Computed values

At the GFN1-xTB (tight binding) level, B3P2As [Cmc21] shows a compression modulus of 159 GPa. According to PET-OMat-S (machine-learned potential), VNbCrN₃ [P-62c] has a compression modulus of 282 GPa.